{"compound": "CuGaSi₂P₄", "space_group": "No. 121", "system": "neutral missing copper atom, Cu-rich conditions", "method": "r2SCAN", "energy of formation [eV]": 1.5}
{"compound": "TaMo₃₅N₁₉", "space_group": "No. 8", "system": "neutral missing nitrogen atom, N-rich conditions", "method": "r2SCAN", "energy of formation [eV]": 0.4}
{"compound": "Ag4Ru4O13", "space_group": "P2/c", "system": "neutral O vacancy, O-rich", "method": "r2SCAN", "energy of formation [eV]": 0.7}
{"compound": "Mn2Pd6B", "space_group": "Fm-3m", "system": "neutral Mn vacancy, Mn-rich", "method": "r2SCAN", "energy of formation [eV]": 2.5}
{"compound": "TlPrTe2", "space_group": "R-3m", "system": "neutral Te vacancy, Te-rich", "method": "r2SCAN+rVV10", "energy of formation [eV]": 3.9}
{"compound": "Zr₈C₃N₂", "space_group": "No. 12", "system": "neutral missing nitrogen atom, N-rich conditions", "method": "r2SCAN", "energy of formation [eV]": 4.6}
{"compound": "Sr₂AlAsO₆", "space_group": "No. 225", "system": "neutral missing oxygen atom, O-rich conditions", "method": "r2SCAN", "energy of formation [eV]": 3.9}
{"compound": "Na₂Ir₂O₇", "space_group": "No. 109", "system": "neutral missing oxygen atom, O-rich conditions", "method": "r2SCAN", "energy of formation [eV]": -1.4}
{"compound": "Ti₄CuAu₃", "space_group": "No. 59", "system": "neutral missing copper atom, Cu-rich conditions", "method": "r2SCAN", "energy of formation [eV]": 1.6}
{"compound": "tri-alpha-PbO2-type zinc tantalate", "system": "neutral missing oxygen atom, O-rich conditions", "method": "r2SCAN", "energy of formation [eV]": 5.6}
{"compound": "Hf₄Fe₄Ge₇", "space_group": "No. 139", "system": "neutral missing iron atom, Fe-rich conditions", "method": "r2SCAN", "energy of formation [eV]": 1.0}
{"compound": "potassium plumbite", "space_group": "No. 2", "system": "neutral missing oxygen atom, O-rich conditions", "method": "r2SCAN", "energy of formation [eV]": 3.5}
{"compound": "PdCu₂Be₆", "space_group": "No. 166", "system": "neutral missing beryllium atom, Be-rich conditions", "method": "r2SCAN+rVV10", "energy of formation [eV]": 0.9}
{"compound": "ordered Cd₀.₈Zn₀.₂Se", "space_group": "No. 160", "system": "neutral missing cadmium atom, Cd-rich conditions", "method": "r2SCAN+rVV10", "energy of formation [eV]": 3.5}
{"compound": "ScInO₃", "space_group": "No. 73", "system": "neutral missing oxygen atom, O-rich conditions", "method": "r2SCAN", "energy of formation [eV]": 4.8}